{"compound": "Al2Ga3In2P7", "space_group": "#160", "system": "-1.5% strain applied along the [1-100] axis", "method": "MACE-MPA-0 (machine-learned potential)", "ΔE vs. the undeformed cell [meV per atom]": 1.643, "stress along the uniaxial loading direction (positive for tension) [GPa]": -1.551}
{"compound": "W2Si3Ge", "space_group": "Amm2", "system": "-2.4% uniaxial strain along [100]", "method": "PET-OMAD-S (machine-learned potential)", "ΔE vs. the undeformed cell [meV per atom]": 10.65, "stress along the uniaxial loading direction (positive for tension) [GPa]": -10.55}
{"compound": "YP5", "space_group": "P21/m", "system": "+3% uniaxial strain along [100]", "method": "GGA-PBEsol", "ΔE vs. the undeformed cell [meV per atom]": 4.558, "stress along the uniaxial loading direction (positive for tension) [GPa]": 2.555}
{"compound": "PtCo2", "space_group": "#63", "system": "-3.6% strain applied along the [100] axis", "method": "MEAM (force field)", "ΔE vs. the undeformed cell [meV per atom]": 11.15, "stress along the uniaxial loading direction (positive for tension) [GPa]": -8.114}
{"compound": "SrAsH", "space_group": "#160", "system": "+1.5% biaxial strain parallel to (0001), zero out-of-plane strain", "method": "PET-OMat-S+D3(BJ) (machine-learned potential)", "ΔE vs. the undeformed cell [meV per atom]": 2.682, "average in-plane stress (σ_xx + σ_yy)/2 (tensile > 0) [GPa]": 1.272}
{"compound": "As2SO2", "space_group": "C2", "system": "+4.5% biaxial strain in the (001) plane", "method": "PET-MAD-S 1.6+D3(BJ) (machine-learned potential)", "ΔE vs. the undeformed cell [meV per atom]": 17.58, "average in-plane stress (σ_xx + σ_yy)/2 (tensile > 0) [GPa]": 2.974}
{"compound": "ZnS", "space_group": "#186", "system": "+2.25% strain applied along the [1-100] axis", "method": "Stillinger-Weber (force field)", "ΔE vs. the undeformed cell [meV per atom]": 1.820, "stress along the uniaxial loading direction (positive for tension) [GPa]": 1.349}
{"compound": "CuAgCs2Br6", "space_group": "#139", "system": "+1% biaxial strain parallel to (001)", "method": "PET-MAD-S 1.6+D3(BJ) (machine-learned potential)", "ΔE vs. the undeformed cell [meV per atom]": 1.150, "average in-plane stress (σ_xx + σ_yy)/2 (tensile > 0) [GPa]": 0.577}
{"compound": "Al2W3Mo2Ta", "space_group": "#5", "system": "-1.5% biaxial strain parallel to (001)", "method": "PET-OMat-S (machine-learned potential)", "ΔE vs. the undeformed cell [meV per atom]": 10.76, "average in-plane stress (σ_xx + σ_yy)/2 (tensile > 0) [GPa]": -7.556}
{"compound": "rock salt CaO", "space_group": "#225", "system": "+2.4% strain applied along the [110] axis", "method": "TM", "ΔE vs. the undeformed cell [meV per atom]": 4.488, "stress along the uniaxial loading direction (positive for tension) [GPa]": 4.552}
{"compound": "CuPtCo5", "space_group": "#107", "system": "[110], [001] shear strain component = +1.5%", "method": "CHGNet 0.3.0 (machine-learned potential)", "ΔE vs. the undeformed cell [meV per atom]": 0.761, "shear stress σ_s [GPa]": 1.363}
{"compound": "wurtzite-derived Mg2PN3", "system": "-1.2% strain applied along the [010] axis", "method": "GGA-PBEsol", "ΔE vs. the undeformed cell [meV per atom]": 1.020, "stress along the uniaxial loading direction (positive for tension) [GPa]": -2.424}
{"compound": "GaAgP2Se6", "space_group": "#163", "system": "-1% biaxial strain parallel to (0001)", "method": "rev-vdW-DF2", "ΔE vs. the undeformed cell [meV per atom]": 1.824, "average in-plane stress (σ_xx + σ_yy)/2 (tensile > 0) [GPa]": -1.196}
{"compound": "Cu2O", "space_group": "#224", "system": "[110], [001] shear strain component = +4.5%", "method": "PET-OMAD-S (machine-learned potential)", "ΔE vs. the undeformed cell [meV per atom]": -0.411, "shear stress σ_s [GPa]": -0.082}
{"compound": "VMgO3", "space_group": "#63", "system": "-3% biaxial strain parallel to (010), zero out-of-plane strain", "method": "MACE-MPA-0 (machine-learned potential)", "ΔE vs. the undeformed cell [meV per atom]": 19.71, "average in-plane stress (σ_xx + σ_yy)/2 (tensile > 0) [GPa]": -7.595}
{"compound": "CaS2C2O6F6", "space_group": "#148", "system": "+2.4% biaxial strain parallel to (0001), zero out-of-plane strain", "method": "r2SCAN+D3(BJ)", "remark": "doubtful: the pseudopotential, basis or grid may have caused an error", "ΔE vs. the undeformed cell [meV per atom]": -0.879, "average in-plane stress (σ_xx + σ_yy)/2 (tensile > 0) [GPa]": 0.302}
{"compound": "Sn2CuAs3", "space_group": "#9", "system": "[100], [010] shear strain component = +4.5%", "method": "GGA-PBEsol", "ΔE vs. the undeformed cell [meV per atom]": 4.847, "shear stress σ_s [GPa]": 1.331}
{"compound": "NaBrF2", "space_group": "R-3m", "system": "-2.4% biaxial strain in the (0001) plane", "method": "rSCAN", "ΔE vs. the undeformed cell [meV per atom]": 3.723, "average in-plane stress (σ_xx + σ_yy)/2 (tensile > 0) [GPa]": -1.190}
{"compound": "CuY2Ge6", "space_group": "#38", "system": "+1% strain applied along the [010] axis", "method": "PET-OMat-S (machine-learned potential)", "ΔE vs. the undeformed cell [meV per atom]": 0.564, "stress along the uniaxial loading direction (positive for tension) [GPa]": 0.938}
{"compound": "Ruddlesden-Popper ZrBa2O4", "space_group": "#139", "system": "[001], [100] shear strain component = +1.5%", "method": "rigid-ion Morse (force field)", "ΔE vs. the undeformed cell [meV per atom]": 0.355, "shear stress σ_s [GPa]": 0.445}
{"compound": "Hf3S5Se", "space_group": "Cm", "system": "+0.75% shear strain between [010] and [100]", "method": "PET-MAD-S 1.6+D3(BJ) (machine-learned potential)", "ΔE vs. the undeformed cell [meV per atom]": 0.086, "shear stress σ_s [GPa]": 0.156}
{"compound": "87R-SiC", "space_group": "#160", "system": "+2.4% biaxial strain parallel to (11-20), zero out-of-plane strain", "method": "Tersoff (force field)", "ΔE vs. the undeformed cell [meV per atom]": 20.49, "average in-plane stress (σ_xx + σ_yy)/2 (tensile > 0) [GPa]": 12.88}
{"compound": "W6Mo3Cr3C7N5", "space_group": "P1", "system": "+0.5% biaxial strain in the (001) plane", "method": "MACE-MPA-0 (machine-learned potential)", "ΔE vs. the undeformed cell [meV per atom]": 0.955, "average in-plane stress (σ_xx + σ_yy)/2 (tensile > 0) [GPa]": 3.103}
{"compound": "Rb2SrSn2S4", "space_group": "C2/m", "system": "+2% biaxial strain in the (001) plane", "method": "r²SCAN", "ΔE vs. the undeformed cell [meV per atom]": 3.500, "average in-plane stress (σ_xx + σ_yy)/2 (tensile > 0) [GPa]": 0.915}